## bare Mo(110), MoO2Cl2 adsorbed on a full inhibitor layer of ethanethiol (bound by EtSH → C2H5S* + ½ H2; 5.9 per nm²), less one molecule per cell,, 1.54 nm² cell
transition-state theory on optB88-vdW//r2SCAN+rVV10 results
remark: not checked against measurements; it binds more strongly between the inhibitors; the adsorbed precursor is ionized, so this holds only at about one per cell; with estimated vibrations
Arrhenius parameter Ea of molecular desorption at 400 °C: 0.88 eV
log10 of the molecular desorption rate constant in s⁻¹ at 250 °C: 7.9
log10 of the molecular desorption rate constant in s⁻¹ at 400 °C: 9.8
log10 of the molecular desorption rate constant in s⁻¹ at 550 °C: 11.0

## aqueous [LaF(OH)(H2O)6]⁺, distorted dodecahedral, singlet
B3LYP-D4/C-PCM with no outer waters results
O-H bond distance (most positive H): 0.970 Å
zero-point energy: 402.9 kJ/mol
number of atoms directly bonded to the lanthanum atom: 8

## neutral aqueous hydrolysis of SiH(SiH3)2-H (a molecular model of silicon) at the Si–H bond, model with 4 extra explicit waters, reacting associatively in pure water
LC-ωPBE-D3(BJ)/SMD//B3LYP-D4 results
remark: this method missed its lab check
ΔG(separated reactants → reactant complex) at 25 °C: 23.9 kJ/mol
free energy ΔG of the reaction intermediate referenced to infinitely separated reactants (adduct, 25 °C): 120.1 kJ/mol
ΔG(separated reactants → TS2) at 25 °C (2 H transfers with Si–H bond breaking): 121.9 kJ/mol
ΔG of the product complex vs. separated reactants (25 °C): -24.2 kJ/mol

## face-centered cubic iridium, vacancy-mediated magnesium diffusion on the iridium sublattice, path: the lowest for long-range travel
GGA-PBEsol results
remark: a rival form or path lies close; this method missed its lab check
migration barrier at a hydrostatic volumetric strain of -1.5%: 2.917 eV
migration barrier at a hydrostatic volumetric strain of +1.5%: 2.686 eV
migration energy at -2% biaxial strain in the (111) plane for the most favorable orientation: 2.904 eV
migration energy at +2% biaxial strain in the (111) plane for the most favorable orientation: 2.501 eV
migration energy at -1% strain under uniaxial stress along [100], most favorable orientation: 2.735 eV
migration energy at +1% strain under uniaxial stress along [100], most favorable orientation: 2.636 eV

## the reaction Ta(N(CH3)2)2* + H* → Ta(N(CH3)2)* + HN(CH3)2* on Al-terminated Al3Ta(110)
optB88-vdW//rev-vdW-DF2 results
remark: this method puts whole depositions too far uphill
surface reaction energy ΔE, each adsorbate in its own cell: 0.41 eV

## reaction Al(dmap)(CH3)* → Al(dmap)* + CH3* on Al-terminated θ-CuAl2(001), dmap: 1-dimethylamino-2-propoxide
optB88-vdW//rev-vdW-DF2 results
remark: this method puts whole depositions too far uphill
surface reaction energy ΔE, each adsorbate in its own cell: 0.32 eV

## CF2/O-terminated TiN(111), O filling the next N layer, one in three O bearing H, coverage 1.08 per nm², reacted: CHF2 (with H from the surface, on O)
vdW-DF2 results
remark: not checked against measurements; an idealized termination; other products may be lower
adsorption energy with surface reaction, referenced to the gas-phase molecule (exothermic negative): -2.33 eV

## reaction between neutral C3H10N2 and the [Cu(H2O)4]⁺ cation in water that yields [Cu(C3H10N2)(H2O)]⁺ and releases 3 H2O, ligand, in any protonation state: 1,3-diaminopropane
PBE0-D3(BJ)/SMD//B3LYP-D4 with no outer waters results
remark: the same calculation in ωB97M-V/SMD missed its lab check; the method's mean absolute error on like measurements is 8.8 log units
log10 K_assoc at T = 25 °C: 13.5

## OH-terminated wurtzite ZnO(0001) (5.6 bridging OH nm⁻²), band of the skeletal bend at Mo bonded to Cl and four O (mixed with the Zn-O stretch of OH bonded to Mo and Zn; the lower in wavenumber of 2 such; one mode per cell) at the reacting site after the step O-H* + MoO2Cl2 → O-MoO2Cl* + HCl, in-plane cell area of 1.1 nm²
r2SCAN+rVV10 results
remark: not checked against measurements; the slab has an unscreened polarization field; the product may have lower forms
IR band intensity per simulation cell (electric field along the surface normal): 4.5 km/mol

## amorphous In-Ga-Zn oxide (In:Ga:Zn = 2:3:1), O atom (bonded to 2 In and 2 Ga; 3.81 Å from the defect) at an O vacancy holding one H (charge -1; as H on metal; the missing O was bonded to 2 In and 1 Ga; nearest metals Ga at 1.8 Å, In at 2.2 Å, In at 2.2 Å, Ga at 3.4 Å and In at 3.5 Å)
HSE06 on r2SCAN geometries results
remark: such values missed their lab check; a learned potential made the glass; it may ionize in a larger cell; metals trap two of the electrons, and in HSE06 such forms are almost never as stable as charge +1; includes a lasting rearrangement of the glass; the sign means little, as η is near 1
¹⁷O quadrupolar coupling constant C_Q: 2.36 MHz

## zirconium in No. 194, diffusion of interstitial nitrogen
r²SCAN results
remark: this method missed its lab check on diffusivities
migration energy for three-dimensional diffusion excluding zero-point energy: 2.45 eV
migration energy for three-dimensional diffusion including zero-point energy: 2.44 eV

## cyclo[CCCHCHCHCH]* → CCHCHCHCHC* on Ru(10-15)
rev-vdW-DF2 results
breaking C–C bond length in the transition state: 1.91 Å
magnitude of the TS imaginary frequency with the slab atoms held fixed: 452 cm-1
Q_ads^TS (Bader, net): -0.99 e
zero-point energy correction to the forward activation energy: -0.09 eV

## a shorted capacitor of wurtzite GaN (0001) between W(110) electrodes, 8 cation planes thick, bcc W strained to fit the film, single domain
PBEsol with a finer k-mesh on r2SCAN+rVV10 geometries results
remark: the same calculation in HSE06 missed its lab check; an interface reacted; a band edge is near the Fermi level in r2SCAN+rVV10, so carriers may spill into the film; in GaN, electron barriers came out too high and hole barriers too low
electron injection barrier at the electrode from which the polarization points away: 0.05 eV
electron injection barrier at the electrode to which the polarization points: 1.05 eV
hole injection barrier at the electrode from which the polarization points away: 1.84 eV
EF − EV at the interface that the polarisation points towards: 0.85 eV

## gas-phase dissociation MoPhF5⁻ → MoPhF4 + F⁻
ωB97M-V//ωB97X-D3(BJ) results
remark: not checked against measurements
reaction energy for dissociation at 0 K: 3.52 eV

## gas-phase reaction Ti(nPr)(NMe2)3 → TiH(NMe2)3 + propene
PBE0-D3(BJ) results
remark: not checked against measurements
one-step activation enthalpy at 298 K: 146.9 kJ/mol
one-step activation entropy at 298 K and 1 bar: -7 J/(mol K)

## sodium- and boron-codoped wurtzite ZnO, with 4.17% and 4.17% of cation sites occupied, respectively, no applied stress, one SQS realization with cell contents Zn44Na2B2O48, uniformly poled (one domain)
HSE results
remark: not checked against measurements
piezoelectric modulus e33: 1.09 C/m2
piezoelectric modulus e31: -0.52 C/m2
piezoelectric modulus e15: -0.42 C/m2
effective e31 of a clamped film: -1.02 C/m2

## amorphous In-Ga oxide (In:Ga = 1:1), O atom (bonded to 1 In and 2 Ga at 1.81 to 2.21 Å), defect-free, quenched sample 4
r2SCAN with semicore states results
remark: such values missed their lab check; a learned potential made the glass
¹⁷O quadrupolar coupling constant C_Q: 4.92 MHz

## amorphous In-Ga-Zn-O (In:Ga:Zn = 3:2:1), Ga atom (bonded to 5 O and 1 H; to 6 O without the defect; 1.98 Å from the defect) at an O vacancy holding one H (charge -1; as H on metal; the missing O was bonded to 3 In and 1 Ga; nearest metals Ga at 2.0 Å, In at 2.3 Å, In at 2.3 Å, In at 2.8 Å and Zn at 3.5 Å)
r²SCAN results
remark: such values missed their lab check; a learned potential made the glass; it may ionize in a larger cell; metals trap two of the electrons, and in HSE06 such forms are almost never as stable as charge +1; includes a lasting rearrangement of the glass; the sign means little, as η is near 1
NQCC C_Q for Ga-71: -11.8 MHz
electric field gradient asymmetry parameter: 0.98

## gaseous TiCp(NMe2)3, name: (cyclopentadienyl)tris(dimethylamido)titanium
ωB97M-V//ωB97X-D3(BJ) results
proportion of Ti 3d character in the extra electron's orbital in the optimised anion structure: 89 %
proportion of C 2p character in the extra electron's orbital in the optimised anion structure: 6 %
root-mean-square radius of the excess electron's orbital at the optimized anion geometry: 1.3 Å

## gaseous HfCpBr2, name: dibromo(cyclopentadienyl)hafnium
r2SCAN-D4//ωB97X-D3(BJ) results
remark: not checked against measurements
ionization energy without geometry relaxation: 6.84 eV
adiabatic ionization energy: 6.75 eV
vertical electron affinity (VEA): 0.59 eV

## reaction Al(EtCp)(CH3)* → Al(CH3)* + (EtCp)* on Al/Ir-terminated IrAl(110)
r2SCAN+rVV10//rev-vdW-DF2 results
remark: the same calculation in rev-vdW-DF2 missed its lab check
Ea from the adsorbed reactant: 0.40 eV

## amorphous HfO2 with 6.7 OH per nm², after adsorbing 1.7 HCl per nm², 1.20 nm² cell
r2SCAN+rVV10 results
remark: one patch of a glass that a learned potential made
Bader charge state (average net charge) of newly added H attached to 1 O: 0.62 e
⟨d(H–O)⟩ for added H bonded to 1 O: 0.971 Å

## amorphous SiO2 surface with an OH density of 4.1 nm⁻², reaction [C2H3O2]* + Ru(dmbd)(CO)3 → [C2H3O2]Ru(dmbd)(CO)2* + CO (Ru(dmbd)(CO)3 = tricarbonyl(2,3-dimethylbutadiene)ruthenium) at a full inhibitor layer of acetic acid (bound by AcOH + OH* → C2H3O2* + H2O; 3.4 per nm²), A = 1.45 nm² per cell
rev-vdW-DF2//r2SCAN+rVV10 results
remark: not checked against measurements; one patch of a glass that a learned potential made; the slab has a lower form
E(adsorbed products) − E(separated reactants): 0.67 eV
overall reaction energy, separated reactants to separated products: 0.84 eV

## 4H-carborundum, complex formed by phosphorus on the silicon site and a vacant silicon site, 4H polytype, charge -2, spin 1/2, on the hexagonal site of Si and the quasi-cubic site of Si, about C1 symmetry, nucleus: C with 4 Si at 1.87 to 1.91 Å, 2.93 Å from the atom with the most spin
DD-PBE0 on HSE06 geometries results
isotropic ¹³C hyperfine coupling constant: 15.5 MHz
anisotropic ¹³C HFC A_aniso (A∥ = A_iso + 2A_aniso): 3.23 MHz
∫(ρ↑ − ρ↓) dV over the atom's Voronoi cell: 0.030 electrons

## diamond cubic Si in Fd-3m, Y on Si's site, net spin 0 μB at charge +1 and 1 μB at charge 0
HSE results
remark: such values missed their lab check
E_rel (q = +1, from the q = 0 geometry): 0.29 eV
HR factor, q = +1, starting at the q = 0 geometry: 29
effective harmonic phonon energy of the q = +1 potential energy curve in the +1/0 configuration coordinate diagram: 10 meV
E_rel (q = 0, from the q = +1 geometry): 0.15 eV
HR factor, q = 0, starting at the q = +1 geometry: 16
effective harmonic phonon energy of the q = 0 potential energy curve in the +1/0 configuration coordinate diagram: 10 meV

## amorphous Al2O3 surface with an OH density of 7.2 nm⁻², full inhibitor layer of methoxytrimethylsilane (bound by SiMe3(OMe) + H* → SiC3H9* + CH4O), 1.11 nm² supercell, coverage of 2.7 molecules/nm²
HSE06-D3(BJ)//r2SCAN+rVV10 results
remark: r2SCAN+rVV10 missed its lab check on layers' densities and losses; one patch of a glass that a learned potential made; sensitive to the site; the slab has a lower form; this layer may not form
average reaction energy per molecule: -0.65 eV
reaction energy for re-adsorption of the most weakly bound molecule: -0.66 eV

## the aqueous cleavage of the Si-Si bond of Si(OH)3-SiH3 (a cluster model of silicon) by F⁻, 4 further explicit waters, etchant at 1 mol/L, associative path
ωB97M-V/C-PCM//B3LYP-D4 results
remark: this method missed its lab check; the change with temperature is unreliable
log₁₀(k_TST/s⁻¹) per bond (80 °C, [etchant] = 1 M): 6.2

## C in Fd-3m, In on C's site, charge -1, no free-carrier scattering, 1e20 defects/cm³, 300 K, relaxation-time approximation
r2SCAN + T-matrix and Boltzmann transport results
remark: this method missed its lab check on dopants that give free carriers
ν at 50% cumulative κL: 12 THz
phonon mean free path at 50% cumulative thermal conductivity: 130 nm

## hydroxyl-covered monoclinic ZrO2(-111) with a bridging OH density of 4.5 × 10¹⁴ cm⁻², reacted acetylacetone (enol) (split into C5H7O2 (on Zr) and H (on O)), coverage 0.75 × 10¹⁴ cm⁻²
r2SCAN on r2SCAN+rVV10 geometries results
remark: other products may be lower
change in the vacuum energy level from the adsorbate-free to the adsorbate-covered surface: -0.55 eV

## gas-phase reaction Se(iBu)2 → Se(iBu) + iBu
PBE0-D3(BJ) results
r(Se-C), leaving ligand, reactant geometry: 1.951 Å
sum of Wiberg-Mayer bond orders to the leaving ligand: 0.99
relaxed force constant of the dissociating bond: 248 N/m
Bader charge of the leaving ligand in the reactant: -0.07 e
vertical electronic dissociation energy (unrelaxed fragments): 311 kJ/mol

## 3-layer stack of WSi2N4 in AbBcBbA BaAcAaB AbBcBbA stacking, bottom-up stacking notation, uppercase anions
rev-vdW-DF2 with spin-orbit coupling results
remark: not checked against measurements
valence band edge Ev at the zone centre relative to the vacuum above the top surface: -5.295 eV
VBM weight on layer 1 from the bottom: 22 %
VBM weight on layer 2 from the bottom: 57 %
VBM weight on layer 3 from the bottom: 22 %
vacuum-aligned CBM at K (top-side vacuum reference): -3.319 eV
layer 1 character of the conduction-band minimum (bottom layer = 1): 33 %

## single gas-phase pair of neutral Se and Kr atoms, lowest-energy electronic solution found, vs. two non-interacting atoms
scalar-relativistic CCSD(T) results
remark: not checked against measurements
V(r = 2 Å): 3.005 eV
V(r = 2.2 Å): 1.666 eV
V(r = 2.4 Å): 1.199 eV
V(r = 2.6 Å): 0.832 eV
V(r = 2.8 Å): 0.418 eV
V(r = 3 Å): 0.198 eV